r2SCAN+D3(BJ) run on BN (F-43m), -1% uniaxial strain along [001] finished: calculated energy gap = 4.80 eV [experiment: unstrained BN (cubic, F-43m): band gap = 6.4 eV]
HSE06 run on cubic TiIrCoIn (F-43m, #216) finished: volume = 15.2 Å³/atom
LDA run on rhombohedral MgHgZn2S4 (R3m, #160), biaxial ε_∥ = -1.2%, (0001) plane finished: E_strained − E_unstrained = 2.364 meV per atom, mean biaxial stress (tension positive) = -1.521 GPa
r2SCAN+D4 run on monoclinic LaBiO4 (C2/c, #15) (remark: doubtful) finished: orientationally averaged effective hole mass (harmonic average) = 2.300 m_0
MACE-MPA-0 (machine-learned potential) run on LuBiO4 (P2/c) finished: bulk modulus = 88 GPa
PBEsol run on orthorhombic CN (Pnnm, #58), -0.5% axial strain in the [010] direction finished: lowest optical phonon frequency at Γ (imaginary shown as negative) = 287.7 cm-1
PBEsol+DMFT run on orthorhombic V3Cu (Cmmm, #65) finished: largest paramagnetic-state d-shell local moment at long times = 0.242 μB, max. instantaneous d moment = 1.918 μB, ratio of the quasiparticle effective mass to the band mass = 1.271
PBEsol run on hexagonal Ta4ZnC2S (P-6m2, #187) finished: lowest optical phonon frequency at Γ (imaginary shown as negative) = 64.99 cm-1, ρ_ab (phonon-limited, 300 K) = 33.86 μΩ·cm, phonon resistivity ρ_ph parallel to c at T = 300 K = 43.69 μΩ·cm, electron-phonon coupling constant λ = 0.646, 300 K electron mean free path = 3.741 nm